First-principles data

* MgSi2O5 (space group Cmcm): PBEsol (remark: without LO-TO splitting) ω_max(Γ) 900 1/cm